At the r²SCAN+rVV10 level, ordered V7Se1.5S16.5 [P1, triclinic] shows an energy of formation of -0.9 eV/atom.
At the r²SCAN level, Ni2O2F [P-1, triclinic] shows a volume of 10 Å³/atom.
At the HSEsol level, Sr2ZnO2Br2 [P-3m1, trigonal] shows a net moment of 0.0 μB/atom.
At the r²SCAN+rVV10 level, Lu8B18O27Cl24 [P31m, trigonal] shows an energy of formation of -2.6 eV/atom.
According to HSE06, Ra2SrMoO6 [I4/m, tetragonal] has a computed least direct gap of 3.53 eV.
At the r²SCAN level, CsRhF7 [R3, rhombohedral] shows a volume of 18 Å³/atom.
According to r²SCAN, HfAuAl [P6_3mc, hexagonal] (without spin polarization) has a computed band gap of 0.0 eV.
At the r²SCAN level, hexagonal Pr2O3 (remark: 4f moments left out) shows a net moment of 0.0 μB/atom.
At the r²SCAN level, Ba2Eu2Cu2Ti2O11 [P4/mmm, tetragonal] (remark: the magnetic order is undecided) shows a largest atomic moment of 6.32 μB, a magnetisation of 0.58 T and a size of the spin polarisation at Fermi level of 79 %.
At the PET-OMATPES scaled to r²SCAN, in a cluster expansion on structures that the potential relaxed and DFT didn't level, hexagonal Fe3Ge shows a disordering temperature of 1472 K, a temperature of full disorder by a learned potential's cluster expansion, scaled to DFT of 1556 K, a share of antisites at 1000 K by a learned potential's cluster expansion, scaled to DFT of 0.2 % and an ordering energy by a learned potential's cluster expansion, scaled to DFT of 102 meV per atom.
According to PBE, U2CN [I41/amd] has a density of 14.07 g/cm³, an energy above competing phases of -3 meV/atom, a cohesive energy of 7.14 eV/atom and a states at Fermi level of 2.10 per eV per atom.
According to r²SCAN, ScFeRu3Si3 [R-3m, rhombohedral] has a density of 7.99 g/cm³, an energy above competing phases of 137 meV/atom, a cohesive energy of 5.78 eV/atom and a states at Fermi level of 0.23 per eV per atom.